Simulation summary

r²SCAN run on SnBaSeS2 [Pnma, no. 62] finished: ion-clamped dielectric constant (r²SCAN) = 8.11
HSE06 run on LaN [R3m, no. 160] finished: theoretical E_gap = 1.69 eV